Calculated properties

unsupported 8-cation-layer (101) slab cleaved from ferroelectric o-Hf0.5Zr0.5O2 (Pca21), polar axis c, Hf and Zr in alternate planes, with 1 × (O replaced by 2 Cl) on each face per 37 Å² cell by r2SCAN+rVV10 (remark: not checked against measurements; it may have no barrier to the lower form; only metastable) → mean bond length of O bound to 3 cations (at the polarization's positive face) 2.08 Å, mean Bader charge of O bound to 3 cations (at the polarization's positive face) -1.31 e
β-Ga2O3 film (C2/m phase, (010) orientation, free-standing, 10 cation layers), indexed on a 12.2 × 3.0 × 5.8 Å cell, with 2 × (3 O replaced by 2 N) on each face per 69 Å² cell by r2SCAN+rVV10 (remark: not checked against measurements; it may have no barrier to the lower form; only metastable) → mean bond length of O bound to 3 cations (at the face with the lower vacuum level) 1.93 Å, mean Bader charge of O bound to 3 cations (at the face with the lower vacuum level) -1.27 e, mean bond length of O bound to 4 cations (at the face with the lower vacuum level) 2.03 Å, mean Bader charge of O bound to 4 cations (at the face with the lower vacuum level) -1.33 e
unsupported (111) nanosheet comprising 5 cationic layers of c-HfO2 (Fm-3m), with 4 H2O taken up on each face per 44 Å² cell by r2SCAN+rVV10 (remark: not checked against measurements; the film left that phase as it relaxed, and what it became depends on the search) → mean bond length of O bound to 3 cations (at the surface) 2.06 Å, mean Bader charge of O bound to 3 cations (at the surface) -1.28 e, mean bond length of O bound to 4 cations (at the surface) 2.24 Å, mean Bader charge of O bound to 4 cations (at the surface) -1.33 e, mean bond length of OH bound to 1 cation (at the surface) 2.10 Å, mean Bader charge of OH bound to 1 cation (at the surface) -0.70 e
(100)-cut slab of alpha-PbO2-type GeO2 (Pbcn) with 6 cationic layers and vacuum on both sides, indexed on a 4.3 × 5.3 × 4.8 Å cell, with 3 H2O taken up on each face per 25 Å² cell by r2SCAN+rVV10 (remark: not checked against measurements; some molecules are loosely bound and turn easily; sensitive to the arrangement of H) → mean bond length of O bound to 3 cations (at the face with the higher vacuum level) 1.90 Å, mean Bader charge of O bound to 3 cations (at the face with the higher vacuum level) -1.30 e, mean bond length of OH bound to 1 cation (at the face with the higher vacuum level) 1.81 Å, mean Bader charge of OH bound to 1 cation (at the face with the higher vacuum level) -0.65 e, mean bond length of OH bound to 2 cations (at the face with the higher vacuum level) 1.90 Å, mean Bader charge of OH bound to 2 cations (at the face with the higher vacuum level) -0.63 e